Calculated properties

| Crystal | Case | Theory | Remark | Result |
|---|---|---|---|---|
| gas-phase reaction WCl5 + cyclo[NHSiH2NHSiH2] → W(cyclo[NSiH2NHSiH2])Cl4 + HCl | second reactant: a molecular model of a silazane ring of two Si; surface modeled: silicon nitride | ωB97M-V//ωB97X-D3(BJ) | not checked against measurements; a structure keeps a stray imaginary mode; strong spin-orbit coupling is left out | enthalpy of activation at 298 K (doublet pathway, from separated reactants) -17.2 kJ mol⁻¹ |
| gas-phase reaction WCp2H2 + NH3 → WCpH2(NH2) + CpH | - | ωB97M-V//PBE0-D3(BJ) | not checked against measurements; the saddle lies below the separated products; the barrier from the reactants' complex may be much higher | ΔH^‡ at 298 K for one step, referenced to isolated reactants 200.3 kJ mol⁻¹; ΔG^‡ at 298 K, 1 bar for one step, referenced to isolated reactants 246 kJ mol⁻¹; ΔG^‡ at 500 K, 1 bar for one step, referenced to isolated reactants 277 kJ mol⁻¹; ΔG^‡ at 700 K, 1 bar for one step, referenced to isolated reactants 307 kJ mol⁻¹ |
| the gas-phase reaction ZnCl(NiPr2) → ZnHCl + iPrN=CMe2 | - | r²SCAN-D4//PBE0-D3(BJ) | not checked against measurements | single-step enthalpy barrier at 298 K 153.6 kJ mol⁻¹ |
| the gas-phase protolysis Ga(C2H5)3 + HCl → Ga(C2H5)2Cl + C2H6 | - | ωB97M-V//ωB97X-D3(BJ) | this method missed its lab check on activation energies | activation enthalpy ΔH‡ at 298 K for the singlet pathway from isolated reactants 9.6 kJ mol⁻¹ |
| reaction GeCl4(g) + SiHCl3(g) → GeCl3SiCl3(g) + HCl(g) | - | r²SCAN-D4//ωB97X-D3(BJ) | not checked against measurements | activation enthalpy ΔH‡ at 298 K for the singlet pathway from isolated reactants 238.7 kJ mol⁻¹ |
| gas-phase abstraction Nb((CH3)3CN)(N(CH3)2)3 + H → Nb((CH3)3CN)(CH3NCH2)(N(CH3)2)2 + H2 | - | r²SCAN-D4//ωB97X-D3(BJ) | the same calculation in ωB97M-V missed its lab check on activation energies | enthalpy of activation at 298 K (doublet pathway, from separated reactants) -19.3 kJ mol⁻¹ |
| gas-phase reaction AlH3(NMe3) + HF → AlH2F(NMe3) + H2 | - | r²SCAN-D4//PBE0-D3(BJ) | not checked against measurements; the reactants first form a complex; the barrier from the reactants' complex may be much higher | ΔH^‡ at 298 K for one step, referenced to isolated reactants -20.2 kJ mol⁻¹ |
| the gas-phase ligand exchange MoO2Br2 + SiCl4 → MoO2BrCl + SiBrCl3 | - | PW6B95-D3(BJ)//ωB97X-D3(BJ) | not checked against measurements | activation enthalpy ΔH‡ at 298 K for the singlet pathway from isolated reactants 119.9 kJ mol⁻¹ |